Crystal & Symmetry & Case & Method & Electron affinity (EA) [eV] & observed \\
\hline
AgAsO3 & R-3 & (10-11) surface, 12.4 Å film & r2SCAN & 5.33 & - \\
Na2CdTiO4 & I-4 & (100) surface, 12.7 Å film & r2SCAN+D3(BJ)-ATM & 3.27 & - \\
ZnGaAsS(11$\bar{2}$0) surface & R3m & d$_{slab}$ = 5.9 Å & r2SCAN+D3(BJ) & 4.28 & - \\
In$_5$P$_3$As$_2$(100) surface & C2 & d$_{slab}$ = 9.4 Å & HSE06 & 3.47 & - \\
InAl3P2As2 & Cm & (010) surface, 10.0 Å film & r2SCAN+D3(BJ) & 4.35 & - \\
Mg3N2 & P63/mmc & (10-10) surface, 9.0 Å film & TASK & 1.39 & - \\
gallium aluminum antimonide (Ga$_4$AlSb$_5$) & I$\bar{4}$m2 & (100) facet, d$_{slab}$ = 4.3 Å & PBEsol & 4.02 & - \\
tin telluride & Pnma & isolated sheet, 3 monolayers & r2SCAN & 3.62 & SnTe (Fm-3m): electron affinity = 4.2 eV (8e+20 carriers per cm³, from Al-Al2O3-SnTe junction, tunnelling) \\